First-principles data

When Zr4Au4Al3Ga in P-43m is calculated with HSE06, the D<sub>calc</sub> is 8.762 g/cm3, the mean distance to the closest neighbouring atom is 2.711 Å, the length of lattice vector a is 6.274 Å, the mean interatomic distance between gallium and its 4 nearest neighbouring atoms is 2.734 Å and the mean interatomic distance between aluminum and its 4 nearest neighbouring atoms is 2.711 Å.

We ran PBEsol on Ag2Fe2Rh8Al3Ga in I4/mmm and found that its D<sub>calc</sub> is 9.863 g/cm3, its mean distance to the closest neighbouring atom is 2.584 Å, its length of lattice vector a is 5.953 Å, its lattice parameter c is 12.37 Å, its mean interatomic distance between aluminum and its 8 nearest neighbouring atoms is 2.631 Å and its mean interatomic distance between gallium and its 8 nearest neighbouring atoms is 2.557 Å.

When Na2Li2V4Se5S3 in Cm is calculated with HSE06, the D<sub>calc</sub> is 4.710 g/cm3, the mean distance to the closest neighbouring atom is 2.487 Å, the length of lattice vector a is 28.13 Å, the unit-cell parameter b is 3.341 Å, the lattice parameter c is 5.783 Å and the β angle of the conventional unit cell is 101.8 °.

When Ta4Ru5Co in C2/m is calculated with r2SCAN, the D<sub>calc</sub> is 14.25 g/cm3, the mean distance to the closest neighbouring atom is 2.609 Å, the length of lattice vector a is 14.21 Å, the unit-cell parameter b is 4.200 Å, the lattice parameter c is 5.358 Å and the β angle of the conventional unit cell is 110.1 °.

We ran r2SCAN on W<sub>2</sub>Au<sub>10</sub>ZnPd<sub>3</sub> in Amm2, no. 38 and found that its D<sub>calc</sub> is 17.04 g/cm3, its mean distance to the closest neighbouring atom is 2.742 Å, its length of lattice vector a is 5.974 Å, its unit-cell parameter b is 7.901 Å, its lattice parameter c is 11.24 Å and its mean interatomic distance between palladium and its 12 nearest neighbouring atoms is 2.871 Å.

When Pt<sub>2</sub>NiPd<sub>5</sub>Ge<sub>4</sub>Si<sub>4</sub> in I4mm, no. 107 is calculated with PBEsol, the D<sub>calc</sub> is 9.926 g/cm3, the mean distance to the closest neighbouring atom is 2.455 Å, the length of lattice vector a is 4.793 Å, the lattice parameter c is 20.15 Å, the mean interatomic distance between nickel and its 6 nearest neighbouring atoms is 2.519 Å and the mean interatomic distance between palladium and its 6 nearest neighbouring atoms is 2.548 Å.

We ran r2SCAN on SrIr in Pnma, no. 62 and found that its D<sub>calc</sub> is 8.328 g/cm3, its mean distance to the closest neighbouring atom is 2.730 Å, its length of lattice vector a is 8.657 Å, its unit-cell parameter b is 4.541 Å, its lattice parameter c is 5.678 Å and its mean interatomic distance between strontium and its 13 nearest neighbouring atoms is 3.580 Å.

When ordered K<sub>1.25</sub>Na<sub>0.75</sub>O in Imm2, no. 44 is calculated with HSE06, the D<sub>calc</sub> is 2.076 g/cm3, the mean distance to the closest neighbouring atom is 2.404 Å, the length of lattice vector a is 7.912 Å, the unit-cell parameter b is 8.768 Å, the lattice parameter c is 7.573 Å and the mean interatomic distance between potassium and its 3 nearest neighbouring atoms is 2.636 Å.

When Sr<sub>2</sub>Si<sub>2</sub>S<sub>5</sub>O in I4/mmm, no. 139 is calculated with r2SCAN, the D<sub>calc</sub> is 3.678 g/cm3, the mean distance to the closest neighbouring atom is 2.334 Å, the length of lattice vector a is 6.769 Å, the lattice parameter c is 8.035 Å, the mean interatomic distance between oxygen and its 2 nearest neighbouring atoms is 1.712 Å and the mean interatomic distance between sulfur and its 2 nearest neighbouring atoms is 2.390 Å.

We ran r2SCAN on ordered Hf<sub>1.5</sub>Zr<sub>1.5</sub>Fe<sub>4</sub>In in Cm, no. 8 and found that its D<sub>calc</sub> is 10.16 g/cm3, its mean distance to the closest neighbouring atom is 2.651 Å, its length of lattice vector a is 14.63 Å, its unit-cell parameter b is 4.410 Å, its lattice parameter c is 7.641 Å and its β angle of the conventional unit cell is 100.0 °.

We ran r2SCAN on Co<sub>8</sub>LiZn<sub>3</sub>Ge<sub>4</sub> in I4/mmm, no. 139 and found that its D<sub>calc</sub> is 8.793 g/cm3, its mean distance to the closest neighbouring atom is 2.420 Å, its length of lattice vector a is 5.678 Å, its lattice parameter c is 11.31 Å, its mean interatomic distance between zinc and its 14 nearest neighbouring atoms is 2.645 Å and its mean interatomic distance between lithium and its 14 nearest neighbouring atoms is 2.649 Å.

When Rb<sub>6</sub>Li<sub>2</sub>Ag<sub>4</sub>BiSb<sub>3</sub> in Cm, no. 8 is calculated with HSE06, the D<sub>calc</sub> is 4.389 g/cm3, the mean distance to the closest neighbouring atom is 3.092 Å, the length of lattice vector a is 14.03 Å, the unit-cell parameter b is 12.19 Å, the lattice parameter c is 9.079 Å and the β angle of the conventional unit cell is 131.7 °.

When NbCr2S6 in C2/m is calculated with r2SCAN+rVV10, the D<sub>calc</sub> is 3.910 g/cm3, the mean distance to the closest neighbouring atom is 2.378 Å, the length of lattice vector a is 12.61 Å, the unit-cell parameter b is 3.410 Å, the lattice parameter c is 7.990 Å and the β angle of the conventional unit cell is 105.7 °.

We ran r2SCAN on Ta<sub>6</sub>SnPb in F4<sub>1</sub>32, no. 210 and found that its D<sub>calc</sub> is 15.56 g/cm3, its mean distance to the closest neighbouring atom is 2.740 Å, its length of lattice vector a is 10.64 Å and its mean interatomic distance between tantalum and its 14 nearest neighbouring atoms is 3.092 Å.

When ordered Ta<sub>0.25</sub>Nb<sub>0.75</sub>S<sub>2</sub> in Imm2, no. 44 is calculated with r2SCAN+D3(BJ), the D<sub>calc</sub> is 5.176 g/cm3, the mean distance to the closest neighbouring atom is 2.463 Å, the length of lattice vector a is 3.326 Å, the unit-cell parameter b is 23.94 Å, the lattice parameter c is 5.770 Å and the mean interatomic distance between tantalum and its 6 nearest neighbouring atoms is 2.466 Å.

When CuAu<sub>5</sub> in P2/m, no. 10 is calculated with PBEsol, the D<sub>calc</sub> is 18.01 g/cm3 and the mean interatomic distance between copper and its 12 nearest neighbouring atoms is 2.811 Å.

We ran HSE06 on ordered Rb<sub>0.5</sub>K<sub>0.5</sub>HI<sub>2</sub> in I422, no. 97 and found that its D<sub>calc</sub> is 3.473 g/cm3, its mean distance to the closest neighbouring atom is 2.380 Å, its length of lattice vector a is 8.155 Å, its lattice parameter c is 9.120 Å, its mean interatomic distance between potassium and its 8 nearest neighbouring atoms is 3.804 Å and its mean interatomic distance between rubidium and its 8 nearest neighbouring atoms is 3.804 Å.

When V<sub>2</sub>RuSi<sub>2</sub> in P4/mbm, no. 127 is calculated with r2SCAN, the D<sub>calc</sub> is 6.653 g/cm3, the mean distance to the closest neighbouring atom is 2.404 Å, the length of lattice vector a is 6.303 Å, the lattice parameter c is 3.255 Å and the mean interatomic distance between vanadium and its 15 nearest neighbouring atoms is 2.826 Å.

We ran r2SCAN on CuAgGa<sub>4</sub>As<sub>2</sub>Te<sub>4</sub> in C222, no. 21 and found that its D<sub>calc</sub> is 5.735 g/cm3, its mean distance to the closest neighbouring atom is 2.544 Å, its length of lattice vector a is 5.926 Å, its unit-cell parameter b is 18.30 Å, its lattice parameter c is 5.929 Å and its mean interatomic distance between copper and its 4 nearest neighbouring atoms is 2.567 Å.

We ran r2SCAN on Bi<sub>3</sub>SbO<sub>2</sub>S<sub>4</sub> in Cm, no. 8 and found that its D<sub>calc</sub> is 6.361 g/cm3, its mean distance to the closest neighbouring atom is 2.387 Å, its length of lattice vector a is 11.15 Å, its unit-cell parameter b is 4.106 Å, its lattice parameter c is 10.58 Å and its β angle of the conventional unit cell is 101.5 °.

When ordered GaP<sub>0.4</sub>As<sub>0.6</sub> in Imm2, no. 44 is calculated with r2SCAN, the D<sub>calc</sub> is 4.860 g/cm3, the mean distance to the closest neighbouring atom is 2.394 Å, the length of lattice vector a is 3.946 Å, the unit-cell parameter b is 19.74 Å, the lattice parameter c is 5.575 Å and the mean interatomic distance between gallium and its 4 nearest neighbouring atoms is 2.416 Å.

We ran r2SCAN on ordered Hf<sub>0.5</sub>Ti<sub>0.5</sub>Au<sub>4</sub>Zn<sub>3</sub> in Cmmm, no. 65 and found that its D<sub>calc</sub> is 13.99 g/cm3, its mean distance to the closest neighbouring atom is 2.743 Å, its length of lattice vector a is 6.785 Å, its unit-cell parameter b is 13.23 Å, its lattice parameter c is 5.802 Å and its mean interatomic distance between titanium and its 12 nearest neighbouring atoms is 2.917 Å.

When Al<sub>5</sub>N<sub>2</sub>PSbAs in Cm, no. 8 is calculated with r2SCAN, the D<sub>calc</sub> is 3.884 g/cm3, the mean distance to the closest neighbouring atom is 2.119 Å, the length of lattice vector a is 20.51 Å, the unit-cell parameter b is 3.387 Å, the lattice parameter c is 4.945 Å and the β angle of the conventional unit cell is 103.6 °.

We ran r2SCAN on ZrTiGe in I4/mmm, no. 139 and found that its D<sub>calc</sub> is 6.471 g/cm3, its mean distance to the closest neighbouring atom is 2.738 Å and its mean interatomic distance between zirconium and its 5 nearest neighbouring atoms is 2.803 Å.

We ran r2SCAN on Co4InSn4Pb3 in Amm2 and found that its D<sub>calc</sub> is 10.53 g/cm3, its mean distance to the closest neighbouring atom is 2.704 Å, its length of lattice vector a is 5.538 Å, its unit-cell parameter b is 9.102 Å, its lattice parameter c is 9.054 Å and its mean interatomic distance between indium and its 4 nearest neighbouring atoms is 2.760 Å.

We ran r2SCAN+rVV10 on Hf2ReS3Se2Te in Cm and found that its D<sub>calc</sub> is 7.486 g/cm3, its mean distance to the closest neighbouring atom is 2.527 Å, its length of lattice vector a is 18.18 Å, its unit-cell parameter b is 3.387 Å, its lattice parameter c is 6.957 Å and its β angle of the conventional unit cell is 106.7 °.

When Zr<sub>4</sub>RuPt<sub>3</sub>Ge<sub>4</sub> in Pm, no. 6 is calculated with r2SCAN, the D<sub>calc</sub> is 10.91 g/cm3, the mean distance to the closest neighbouring atom is 2.605 Å, the length of lattice vector a is 6.679 Å, the unit-cell parameter b is 3.998 Å, the lattice parameter c is 7.651 Å and the β angle of the conventional unit cell is 90.39 °.

Measurements on AlYO3 (Pnma) find a density of 5.37 g/cm³ (298 K, Ce-activated). We ran HSE06 on AlYO<sub>3</sub> in C2/m, no. 12 and found that its D<sub>calc</sub> is 4.388 g/cm3, its mean distance to the closest neighbouring atom is 1.861 Å, its length of lattice vector a is 12.61 Å, its unit-cell parameter b is 3.224 Å, its lattice parameter c is 6.191 Å and its β angle of the conventional unit cell is 99.64 °.

When Zr2TeSe in Amm2 is calculated with r2SCAN, the D<sub>calc</sub> is 7.296 g/cm3, the mean distance to the closest neighbouring atom is 2.790 Å, the length of lattice vector a is 7.632 Å, the unit-cell parameter b is 11.01 Å, the lattice parameter c is 6.323 Å and the mean interatomic distance between tellurium and its 6 nearest neighbouring atoms is 2.906 Å.

We ran HSE06 on Rb<sub>3</sub>LuSc<sub>2</sub>Po<sub>6</sub> in C2/m, no. 12 and found that its D<sub>calc</sub> is 6.533 g/cm3, its mean distance to the closest neighbouring atom is 3.216 Å, its length of lattice vector a is 7.749 Å, its unit-cell parameter b is 13.42 Å, its lattice parameter c is 9.053 Å and its β angle of the conventional unit cell is 106.6 °.

When HfZr7N8O4 in Imm2 is calculated with HSE06, the D<sub>calc</sub> is 4.693 g/cm3, the mean distance to the closest neighbouring atom is 2.030 Å, the length of lattice vector a is 5.653 Å, the unit-cell parameter b is 11.30 Å, the lattice parameter c is 11.00 Å and the mean interatomic distance between hafnium and its 5 nearest neighbouring atoms is 2.102 Å.

We ran PBEsol on ordered MgMnTe<sub>1.5</sub>Se<sub>0.5</sub> in Fmm2, no. 42 (remark: not the ground state) and found that its D<sub>calc</sub> is 4.285 g/cm3, its mean distance to the closest neighbouring atom is 2.606 Å, its length of lattice vector a is 8.819 Å, its unit-cell parameter b is 8.833 Å, its lattice parameter c is 12.34 Å and its mean interatomic distance between tellurium and its 4 nearest neighbouring atoms is 2.742 Å.